DFT results

Calculations on rock-salt tantalum carbide (Fm-3m) with r2SCAN + SOC (remark: not checked against measurements) yield a Drude plasma frequency squared, (ħω_p,D)² of 70.6 eV².
Calculations on F on O's site next to Zr on Si's site in alpha-quartz SiO2 (P3221) (charge -1) with DFT (r2SCAN) yield an O Bader charge averaged over 2 atoms located 3.4 Å from the center of the defect of -1.62 e, a Bader charge of one Si atom 3.4 Å from the defect center of 3.23 e, an O Bader charge averaged over 2 atoms located 3.5 Å from the center of the defect of -1.62 e, a Bader charge of one O atom 3.6 Å from the defect center of -1.61 e, a Bader charge of one Si atom 3.9 Å from the defect center of 3.23 e and a Bader charge of one Si atom 4.1 Å from the defect center of 3.22 e.
Calculations on an W atom dissolved interstitially in amorphous Ti35Al15N50 (relaxed from the largest voids, mean over sites) with DFT (r2SCAN) (remark: not checked against measurements; a learned potential made the glass) yield a dissolution energy relative to bulk W of 1.97 eV.
Calculations on O trapped at a vacancy of Ir in IrSi (Pnma) (O next to 2 Si and 1 Ir) with RPBE on rescaled r2SCAN geometries (remark: not checked against measurements) yield a vacancy trapping energy of interstitial oxygen neglecting zero-point energy (positive when trapping is favorable) of 2.23 eV and an Eb(O–vacancy) for interstitial O (positive = bound, incl. r²SCAN ZPE) of 2.24 eV.
With r2SCAN-D4//ωB97X-D3(BJ), we obtain for the gas-phase ion-pair formation e⁻ + AlH2(NMe2) → AlH(NMe2)⁺ + H⁻ + e⁻ (remark: not checked against measurements) a 0 K thermochemical threshold energy of 9.61 eV.
Calculations on an O atom (bonded to 2 Ga; 2.65 Å from the defect) at interstitial H (charge -1; as H on metal; nearest metals Ga at 1.5 Å, Ga at 1.9 Å, Ga at 3.1 Å, Ga at 3.6 Å and In at 3.8 Å) in amorphous In-Ga-Zn oxide (In:Ga:Zn = 2:3:1) with HSE06 on r2SCAN geometries (remark: such values missed their lab check; a learned potential made the glass; usually not the lowest form at this charge; includes a lasting rearrangement of the glass) yield an oxygen-17 quadrupolar coupling C_Q of -5.46 MHz.
With DFT (r2SCAN), we obtain for the (v_Al + F_O) complex in theta-alumina (in its lowest form at each charge) (remark: not checked against measurements) an Ω_rel at q = 0 of -2.1 Å3.
With rev-vdW-DF2, we obtain for Ni(CH3C(O)CHC(CH2)O) adsorbed on Ni/Si-terminated NiSi(010) (axes b < a < c) (remark: this method missed its lab check) a formation energy ΔEf with respect to solid nickel and gaseous CH4, H2O and H2 of 3.44 eV.
With HSE06-D3(BJ)//r2SCAN+rVV10, we obtain for the etch step HBr(g) → Br (on 1 Hf) + H (on 1 O) (HBr splitting its H-Br bond, starting over Hf and O) on amorphous HfO2 with 6.7 F per nm² (1.19 nm² cell) (remark: not checked against measurements; one patch of a glass that a learned potential made; the surface is metastable, as it has a lower form) an adsorption energy of the reactant in the initial state, negative when bound of -0.62 eV and an energy of the product relative to the separated reactants of -1.25 eV.
Calculations on gaseous HfCp2Me2 (name: bis(cyclopentadienyl)dimethylhafnium) with ωB97M-V//ωB97X-D3(BJ) (remark: an electronic state is unsure) yield a C 2p character of the orbital vacated on vertical ionization of 87 %, a Hf 5d character of the orbital vacated on vertical ionization of 9 % and a root-mean-square radius of the orbital emptied on vertical ionisation of 2.6 angstrom.
With PBE0-D3(BJ)/SMD//B3LYP-D4, we obtain for the aqueous oxidation of the Si-Si bond of Si(SiH3)(NH2)(OH)-SiH3 (a cluster model of silicon with nitrogen) by HO2⁻ (3 further explicit waters, etchant at 1 mol/L, multistep oxidation) (remark: this method missed its lab check) a Gibbs free energy of association of the separated reactants into the reactant complex at 25 °C of -10.9 kJ/mol, a relative Gibbs energy of TS1 (Si-O formation, 25 °C, separated reactants taken as zero) of 24.8 kJ/mol, a ΔG(INT) vs. separated reactants (adduct, 25 °C) of 6.1 kJ/mol, a relative Gibbs energy of TS2 at 25 °C (forming Si-O, breaking Si-Si and O-O, transferring H, separated reactants = 0) of 13.2 kJ/mol and a G_rel of the product complex (25 °C, reference: infinitely separated reactants) of -527.8 kJ/mol.
With r2SCAN + defect scattering theory, we obtain for Mo on Al's site in Al8Mo3 (C2/m) (the 4i Al site whose nearest neighbor is Al at 2.65 Å, cell with β = 101°) (remark: not checked against measurements; only the initial slope, as a whole at.% may add far less) a direction-averaged residual resistivity per atomic percent in the dilute limit of 5950 μΩ cm per at.%, a specific residual resistivity along the a axis (dilute limit) of 4770 μΩ cm per at.%, a dilute-limit defect resistivity per at.% for current along b of 9570 μΩ cm per at.% and a residual resistivity increase per at.% of defects along [001], dilute limit of 3940 μΩ cm per at.%.
With r2SCAN+rVV10, we obtain for a (001) rs-MgO/rs-BeO SL (2 and 2 cation planes in turn, stress-free, space group P4/nmm) (remark: not checked against measurements; the rock-salt cell is probably only metastable; the structure is a saddle, not a minimum) a normalised weight w_O at the valence band edge of 0.97, a fraction of O character at the bottom of the conduction band of 0.49, a fraction of Be character at the bottom of the conduction band of 0.29 and a fraction of Mg character at the bottom of the conduction band of 0.22.
With ωB97M-V//ωB97X-D3(BJ), we obtain for gaseous As(NCO)2 (name: bis(isocyanato)arsenic) (remark: not checked against measurements) an EA_adiab of 1.92 eV.
Calculations on adsorbed AlCl3 on clean RuAl(110) (coverage 1.00 per nm², intact) with r2SCAN+rVV10 (remark: at best metastable, as a reacted form is lower in r2SCAN+rVV10) yield a shortest bond length between adsorbate Al and surface Al of 2.67 angstrom, a shortest bond from adsorbate Cl to surface Ru of 2.60 angstrom, a shortest bond from adsorbate Al to surface Ru of 2.60 angstrom and a largest Al-Cl bond length change upon adsorption of 0.119 angstrom.
With PBEsol (partly with r2SCAN force constants) + T-matrix and Boltzmann transport, we obtain for the Ge_Al defect in AlN (aluminum nitride) (charge +1, no free-carrier scattering, 1e20 defects/cm³, averaged over directions) (remark: the same calculation in r2SCAN missed its lab check on dopants that give free carriers; the defect's scattering is probably a little low) a lattice thermal conductivity κL at 300 K including only the force-constant perturbation of the defect of 294 W/m-K.
Calculations on Si self-diffusion along the Σ9 (221)[1-10] symmetric tilt grain boundary in diamond-cubic Si (charge 0) with DFT (r2SCAN) (remark: not checked against measurements; not relaxed in its magnetic state; a lower path may exist) yield a v_Si migration energy, [1-10] direction of 0.62 eV and a v_Si migration energy, [11-4] direction of 0.96 eV.
Calculations on a Ga atom (bonded to 4 O; 3.16 Å from the defect) at an O vacancy holding two H (charge 0; as two H on metals; the missing O was bonded to 2 In and 2 Ga; nearest metals Ga at 2.1 Å, In at 2.1 Å, Ga at 2.2 Å, In at 2.5 Å and Ga at 3.3 Å) in amorphous In-Ga oxide (In:Ga = 3:1) with LAK on r2SCAN geometries (remark: such values missed their lab check; a learned potential made the glass; the sign means little, as η is near 1) yield a ⁷¹Ga quadrupolar coupling constant C_Q of -12.4 MHz.
With DFT (r2SCAN), we obtain for an extra Ba atom in fluorosilicate glass (SiOF) with 7% F (charge 0, mean over cells' lowest sites) (remark: this method missed its lab check; the glass is a bond-switching model) a nearest-neighbour distance from Ba of 2.30 angstrom.
With HSE06 + transition-state theory with r2SCAN prefactors, we obtain for V_O defect in amorphous In-Zn oxide, In/Zn = 1/2 (156-atom sample no. 5) (remark: a learned potential made the glass; not checked against measurements; the highest saddle's energy is only estimated) a log10 diffusion coefficient (cm²/s) of the defect with charge +2 at T = 100 °C of -15.6, a log10 diffusion coefficient (cm²/s) of the defect with charge +2 at T = 200 °C of -12.6, a log10 diffusion coefficient (cm²/s) of the defect with charge +2 at T = 300 °C of -10.7 and a log10 diffusion coefficient (cm²/s) of the defect with charge +2 at T = 400 °C of -9.3.
With a collision-limit estimate on r2SCAN-D4//PBE0-D3(BJ), we obtain for the gas-phase reaction Cu(nacnac)(CNMe) → Cu(nacnac) + CNMe (CNMe: methyl isocyanide, nacnac: N,N'-dimethyl-2,4-pentanediiminato) (remark: not checked against measurements) a common logarithm of an upper bound on the high-pressure-limit rate constant in s⁻¹ at 200 °C of -2.6, a common logarithm of an upper bound on the high-pressure-limit rate constant in s⁻¹ at 300 °C of 0.9 and a common logarithm of an upper bound on the high-pressure-limit rate constant in s⁻¹ at 400 °C of 3.3.
With DFT (r2SCAN), we obtain for the fcc iridium (111) junction containing 3.5 chlorine atoms per square nanometre at the interface (listed from the bottom up, close-packed rows parallel, the two leads twinned) (remark: an idealized interface) a net Bader charge of the Cl normalized to interface area of -1.2 e/nm².
With DFT (r2SCAN), we obtain for the (O_As + As_Ga) complex in GaAs (gallium arsenide) (charge +1) a Bader charge of one As atom 1.6 Å from the defect center of 0.10 e, a Ga Bader charge averaged over 3 atoms located 2.6 Å from the center of the defect of 0.91 e, an As Bader charge averaged over 3 atoms located 3.4 Å from the center of the defect of -0.48 e, an As Bader charge averaged over 5 atoms located 3.9 Å from the center of the defect of -0.66 e, a Bader charge of one Ga atom 4.3 Å from the defect center of 0.66 e and an As Bader charge averaged over 3 atoms located 4.7 Å from the center of the defect of -0.66 e.
Calculations on a Ga atom (bonded to 4 O at 1.82 to 1.89 Å) (the higher in coupling of 2 such) in InGaZnO4 quenched into the amorphous state at 270 K ps⁻¹ (defect-free, quenched sample 8) with HSE06 on r2SCAN geometries (remark: such values missed their lab check; a learned potential made the glass) yield a ⁷¹Ga quadrupolar coupling constant C_Q of 20.7 MHz.